crystal, case, theory, remark, log10 of the upper-bound first-order rate constant (s⁻¹) in the high-pressure limit at 200 °C, log10 of the upper-bound first-order rate constant (s⁻¹) in the high-pressure limit at 300 °C, log10 of the upper-bound first-order rate constant (s⁻¹) in the high-pressure limit at 400 °C
gas-phase reaction Sb(iBu)3 → Sb(iBu)2 + iBu, -, a collision-limit estimate on ωB97M(2)//PBE0-D3(BJ), not checked against measurements, -6.4, -1.6, 1.8
gas-phase reaction Sr(dmap)2 → Sr(dmap) + dmap, dmap: 1-dimethylamino-2-propoxo, a collision-limit estimate on CCSD(T)//PBE0-D3(BJ), not checked against measurements, -28.7, -19.9, -13.7